First-principles data

According to HSE06, Zr on Si's site next to interstitial Cu in alpha-quartz SiO2 [P3221] (charge +2, spin 1/2, about C1 symmetry, nucleus: Zr with 4 O at 1.88 to 2.06 Å, part of the defect, 3.0 Å from the atom with the most spin) (remark: not checked against measurements) has a quadrupolar coupling constant of ⁹¹Zr of -82.1 MHz and an asymmetry of the EFG tensor of 0.42.

At the r2SCAN level, the lanthanum–carbon complex (La_Hf–C_O) in ferroelectric orthorhombic HfO2 (charge +1, at a 4-fold site of O, C1 symmetry, atom: the defect's C, with 2 O, 3 Hf and 1 La as neighbours) shows an Einstein wavenumber ν̃_E in the stiffest direction with the remaining atoms held fixed of 785 1/cm, an Einstein wavenumber along the intermediate principal axis (all other atoms fixed) of 665 1/cm and an Einstein wavenumber along the softest principal axis (all other atoms fixed) of 522 1/cm.

According to HSE06-D3//r2SCAN+rVV10, SiMe3Cl adsorbed on fluorinated α-Al2O3(1-102), with 8.2 terminal F and 8.2 bridging F per nm² (molecular adsorbate, areal density 0.82 nm⁻²) (remark: not checked against measurements; the surface is metastable, as it has a lower form; a bond of the surface opens) has an E_ads (negative for stable adsorption) of -1.20 eV.

At the PBEsol on HSE06 geometries level, F on C's site next to Sc on Si's site in 4H-SiC [P63mc] (4H polytype, charge +1, spin 1/2, on the hexagonal site of C and the quasi-cubic site of Si, about Cs symmetry, nucleus: Si with 3 C at 1.85 to 1.86 Å, with the most spin) (remark: the isotropic part lacks core polarization) shows a Fermi-contact hyperfine coupling a for silicon-29 of -153 MHz and a ²⁹Si dipolar hyperfine coupling T (A∥ = a_iso + 2T) of -52.2 MHz.

According to harmonic transition-state theory on optB88-vdW//rev-vdW-DF2, the reaction CH3CHCH2* → CH2CHCH2* + H* on Ir(211) precovered with 7.3 CO per nm² (1.09 nm² cell) (remark: the same calculation in rev-vdW-DF2 missed its lab check on clean surfaces' barriers; the layer rearranges into a higher form than its reference, and a lower one may exist; the layer rearranges into a lower form than its reference; the layer has a lower arrangement that the search missed; the barrier may be too high, as the path starts above the reactants' lowest state) has a log10 of the reverse reaction rate per site in s⁻¹ at unit coverages and 300 °C of 7.0.

According to rev-vdW-DF2, the reaction AlH3(N(CH3)3)* → AlH3* + N(CH3)3* on Al/Rh-terminated RhAl(110) precovered with 3.0 PF3 per nm² (lateral cell area: 1.01 nm²) (remark: this method missed its lab check on clean surfaces' barriers; no saddle, and the path may rise further) has a barrier along the proposed path, relative to the adsorbed reactant of 1.29 eV and a maximum energy along the proposed reaction path, relative to the gas-phase reactant of -1.74 eV.

At the r2SCAN level, the oxygen–hafnium complex (O_i–Hf_Y) in cubic Y2O3 (Y site (6 × O, 2.25–2.33 Å), q = -1) (remark: such values missed their lab check) shows an O 1s binding energy shift relative to defect-free bulk in the initial-state approximation (single atom 3.4 Å from the defect centre) of -0.38 eV, an initial-state O 1s ΔBE referenced to the defect-free host (1 atom, distance to defect center 3.5 Å, algebraic minimum over 2 nonequivalent sites at that distance) of -0.55 eV, an initial-state ΔEB(O 1s) w.r.t. perfect crystal (one atom at r = 3.5 Å from defect center, higher-valued of 2 site types at this r) of -0.45 eV, an O 1s binding energy shift relative to defect-free bulk in the initial-state approximation (single atom 5.0 Å from the defect centre) of -0.40 eV and an O 1s binding energy shift relative to defect-free bulk in the initial-state approximation (single atom 5.3 Å from the defect centre) of -0.41 eV.

At the B3LYP-D4/C-PCM level, the first transition state in the aqueous cleavage of the Si-Si bond of Si(OH)3-Si(GeH3)3 (a cluster model of SiGe) by OH⁻ (3 further explicit waters, etchant at 1 mol/L, associative path; at this point: Si-O forms and H transfer) shows a Si–Si distance to the leaving group of 2.340 Å, an imaginary frequency (absolute value) of 184 1/cm, a Si···O distance for the bond being formed of 2.360 Å and an angle θ between the incipient bond and the bond to the leaving group (LG) of 82 deg.